{"formula": "shorted FeCAP made of (001)-oriented Pca21 Hf0.5Zr0.5O2 and (100)-oriented, oxygen-terminated RuO2 electrodes", "case": "8 cation planes thick, ordered alloy, rutile RuO2 strained to fit the film, abrupt single-domain model, polarization counted from cubic fluorite, with 1 O added for each outermost cation at its top interface", "xc": "PBEsol with a finer k-mesh on r2SCAN+rVV10 geometries", "remark": "not checked against measurements; an energy is sensitive to spin", "energy difference between the polarities (polarized up minus down) [J/m²]": -0.91}